Simulation summary

Compound & Space group & Case & Functional & Result \\
\hline
Sc₂GeTe₄ & C2/m & (100) slab, terminated by half a layer of Ge over Te & r²SCAN+rVV10 & perpendicular relaxation of the outermost germanium atoms away from the slab's central plane -0.43 Å \\
BaRuO₄ & P2₁/c & (001) slab, terminated by half a layer of O over Ba & r²SCAN & perpendicular relaxation of the outermost oxygen atoms away from the slab's central plane 0.82 Å \\
YSc3O & P21/c & (001) surface, ending in Sc2O over YSc & r²SCAN & perpendicular relaxation of the outermost scandium atoms away from the slab's central plane -0.04 Å; perpendicular relaxation of the outermost oxygen atoms away from the slab's central plane -0.17 Å \\
GdAl2Si2 & P-3m1 & (10-11) surface, ending in Al over Si & r²SCAN & perpendicular relaxation of the outermost aluminum atoms away from the slab's central plane -0.44 Å \\
BaCdSbF & P4/nmm & (100) slab, terminated by BaCdSbF over BaCdSbF & r²SCAN+rVV10 & perpendicular relaxation of the outermost barium atoms away from the slab's central plane -0.20 Å; perpendicular relaxation of the outermost cadmium atoms away from the slab's central plane -0.15 Å; perpendicular relaxation of the outermost antimony atoms away from the slab's central plane 0.20 Å; perpendicular relaxation of the outermost fluorine atoms away from the slab's central plane -0.19 Å \\
NASICON-type MnTi₄(PO₄)₆ & - & (0001) slab, terminated by Ti over 3 O & r²SCAN+U & perpendicular relaxation of the outermost titanium atoms away from the slab's central plane -1.57 Å \\
DyMg & Pm3̄m & (110) slab, terminated by DyMg over DyMg & r²SCAN & perpendicular relaxation of the outermost dysprosium atoms away from the slab's central plane -0.22 Å; perpendicular relaxation of the outermost magnesium atoms away from the slab's central plane 0.10 Å \\
V2CP MAX phase & P63/mmc & (0001) surface, ending in half a plane of P over V & r²SCAN & perpendicular relaxation of the outermost phosphorus atoms away from the slab's central plane 0.01 Å \\
Pb3P2S8 & P213 & (110) surface, ending in half a plane of Pb2S4 over S & r²SCAN+rVV10 & perpendicular relaxation of the outermost sulfur atoms away from the slab's central plane 0.04 Å; perpendicular relaxation of the outermost lead atoms away from the slab's central plane -0.43 Å \\
Zn₄(P₂S₆)₃ & C2/m & (111) slab, terminated by half a layer of S over S (out of ZnS), Zn (out of ZnS), PS, half a layer of S and S & r²SCAN+rVV10 & perpendicular relaxation of the outermost sulfur atoms away from the slab's central plane -0.06 Å \\
Cu₂ZnGeSe₂S₂ & Fmm2 & (100) slab, terminated by half a layer of Cu₂S₂ over ZnGeSe₂ & r²SCAN & perpendicular relaxation of the outermost sulfur atoms away from the slab's central plane 0.18 Å; perpendicular relaxation of the outermost copper atoms away from the slab's central plane -0.49 Å \\
Rb₂HgO₂ & I4/mmm & (101) slab, terminated by Rb over O & r²SCAN & perpendicular relaxation of the outermost rubidium atoms away from the slab's central plane -0.12 Å \\
NaSnS₂ & R3̄m & (0001) slab, terminated by half a layer of Na over S & r²SCAN & perpendicular relaxation of the outermost sodium atoms away from the slab's central plane -0.36 Å \\
Ho₂Cu(SO₄)₂(TeO₃)₂ & P1̄ & (001) slab, terminated by Ho over O & r²SCAN & perpendicular relaxation of the outermost holmium atoms away from the slab's central plane -0.49 Å \\
δ-manganese orthogermanate & - & (101) slab, terminated by O over O & r²SCAN+U & perpendicular relaxation of the outermost oxygen atoms away from the slab's central plane -0.26 Å \\
BiCuO₂ & C2/m & (010) slab, terminated by BiCuO₂ over BiCuO₂ & r²SCAN & perpendicular relaxation of the outermost bismuth atoms away from the slab's central plane -0.13 Å \\